Computed values

| Crystal | Case | Theory | Remark | Result |
|---|---|---|---|---|
| initially bare Si(100), with buckled dimers (p(2×2)), after adsorbing 10.2 H per nm² | 1.18 nm² cell | HSE06//r²SCAN+rVV10 | a rebuilt layer, which a real surface needn't reach; r2SCAN+rVV10 missed its lab check on level shifts | highest occupied level of the slab (relative to vacuum) -5.50 eV; lowest unoccupied level of the slab (relative to vacuum) -3.56 eV |
| low-cristobalite SiO2(101) carrying 4.9 single silanol (≡Si–OH) sites per nm² | etch step (*O)3SiCl + H2O(g) → (*O)3Si(OH) + HCl(g) (H2O replacing Cl), 1.63 nm² cell | r²SCAN+rVV10 | - | highest occupied level of the slab (after the step, with any gaseous product gone, relative to vacuum) -8.33 eV; lowest unoccupied level of the slab (after the step, with any gaseous product gone, relative to vacuum) -1.61 eV; change in the cell's outward dipole (after the step, with any gaseous product gone, from the surface before the step) 0.02 e Å |
| initially clean monoclinic HfO2(-111) with 6.9 × 10¹⁴ O atoms per cm² replaced, each by 2 F atoms | 1.31 nm² cell | HSE06//r²SCAN+rVV10 | - | highest occupied level of the slab (relative to vacuum) -10.33 eV; lowest unoccupied level of the slab (relative to vacuum) -4.69 eV |
| native oxide of molybdenum, modeled as amorphous MoO3 with 4.1 OH per nm² | inhibitor layer of pyridine (bound by pyridine → C5H4N* + H*), 1.46 nm² cell, 0.7 molecules per nm² | r²SCAN+rVV10 | its electronic state is in doubt; one patch of a glass that a learned potential made; sensitive to the site; some protons have moved; this layer may not form | highest occupied level of the slab (relative to vacuum) -5.42 eV; lowest unoccupied level of the slab (relative to vacuum) -4.85 eV |
| Ge(100)-(2×1):H with one H per dimer atom | etch step (*Ge)GeH3 + H(g) → *Ge• + GeH4(g) (H• breaking the last Ge-Ge back bond; once the site has reacted with 2 H2), 1.28 nm² cell | r²SCAN+rVV10 | its k-points omit Γ, so the gap may be too wide; may include the relief of strain in an etched pit | highest occupied level of the slab (after the step, with any gaseous product gone, relative to vacuum) -4.67 eV; lowest unoccupied level of the slab (after the step, with any gaseous product gone, relative to vacuum) -4.19 eV |
| originally adsorbate-free (111) facet of bixbyite In2O3 after an uptake of 3.4 HCl per nm² | 1.78 nm² cell | HSE06//r²SCAN+rVV10 | - | highest occupied level of the slab (relative to vacuum) -7.77 eV; lowest unoccupied level of the slab (relative to vacuum) -5.28 eV |
| amorphous Al2O3 with 7.2 OH/nm² | inhibitor layer of ethanol (bound by EtOH + OH* → C2H5O* + H2O), 1.11 nm² cell, 0.9 molecules per nm² | r²SCAN+rVV10 | one patch of a glass that a learned potential made; the slab has a lower form | highest occupied level of the slab (relative to vacuum) -6.64 eV; lowest unoccupied level of the slab (relative to vacuum) -2.03 eV |
| slab of GaP(001)-2×2 with an adlayer of H atoms | reaction GaCl(g) → GaCl* (adsorption of a growth species), one H on each dimer, 1.18 nm² cell | r²SCAN+rVV10 | its k-points omit Γ, so the gap may be too wide | highest occupied level of the slab (before adsorption, relative to vacuum) -5.05 eV; lowest unoccupied level of the slab (before adsorption, relative to vacuum) -3.16 eV; highest occupied level of the slab (with the molecule adsorbed, relative to vacuum) -5.16 eV; lowest unoccupied level of the slab (with the molecule adsorbed, relative to vacuum) -3.30 eV |
| Cl-decorated MoS2 single layer, 8.6 Cl adatoms per nm² | 1.40 nm² cell | HSE06//r²SCAN+rVV10 | a rebuilt layer, which a real surface needn't reach | highest occupied level of the slab (relative to vacuum) -7.62 eV; lowest unoccupied level of the slab (relative to vacuum) -7.11 eV |
| amorphous Si2N2O with 1.7 NH2, 3.4 OH and 3.4 NH per nm² | inhibitor layer of (dimethylamino)trimethylsilane (bound by SiMe3(NMe2) + H* → SiC3H9* + C2H7N), 1.18 nm² cell, 0.8 molecules per nm² | r²SCAN+rVV10 | one patch of a glass that a learned potential made; the slab has a lower form | highest occupied level of the slab (relative to vacuum) -5.29 eV; lowest unoccupied level of the slab (relative to vacuum) -0.87 eV |
| amorphous Si3N4 with 4.3×10¹⁴ cm⁻² NH2 and 4.3×10¹⁴ cm⁻² NH | full inhibitor layer of hexanethiol (bound by HexSH → C6H13S* + H*, opening a bond of the surface), 1.16 nm² cell, 2.6 molecules per nm² | r²SCAN+rVV10 | one patch of a glass that a learned potential made; sensitive to the site; the slab has a lower form; this layer may not form | highest occupied level of the slab (relative to vacuum) -4.39 eV; lowest unoccupied level of the slab (relative to vacuum) -0.58 eV |
| (101) surface of anatase TiO2, initially clean, following adsorption of 5.2 HF nm⁻² | 1.16 nm² cell | HSE06//r²SCAN+rVV10 | - | highest occupied level of the slab (relative to vacuum) -8.67 eV; lowest unoccupied level of the slab (relative to vacuum) -4.80 eV |
| initially bare diamond(100), with symmetric dimers (2×1), after adsorbing 7.9 O per nm² | 1.01 nm² cell | HSE06//r²SCAN+rVV10 | a rebuilt layer, which a real surface needn't reach; r2SCAN+rVV10 missed its lab check on level shifts; r2SCAN+rVV10's magnetism here may be an artefact | highest occupied level of the slab (relative to vacuum) -8.12 eV; lowest unoccupied level of the slab (relative to vacuum) -4.68 eV |
| hydroxylated m-ZrO2(-111) with 4.5 bridging OH/nm² | 1.33 nm² cell | r²SCAN+rVV10 | - | highest occupied level of the slab (relative to vacuum) -6.52 eV; lowest unoccupied level of the slab (relative to vacuum) -2.09 eV |
| clean (111) face of Y2O3 in the bixbyite structure | etch step HCl(g) → Cl (on 3 Y) + H (on 1 O) (HCl splitting its H-Cl bond, starting over Y and O), 1.94 nm² cell | r²SCAN+rVV10 | - | highest occupied level of the slab (before the step, relative to vacuum) -5.72 eV; lowest unoccupied level of the slab (before the step, relative to vacuum) -2.22 eV; change in the cell's outward dipole (with the products adsorbed, from the surface before the step) -0.06 e Å |
| pristine amorphous InGaZnO4 | reaction NH3 → NH2* + H* (dissociative adsorption), 1.16 nm² cell | r²SCAN+rVV10 | one patch of a glass that a learned potential made | highest occupied level of the slab (before the step, relative to vacuum) -7.25 eV; lowest unoccupied level of the slab (before the step, relative to vacuum) -5.33 eV; change in the cell's outward dipole (at the transition state, from the surface before the step) 0.47 e Å |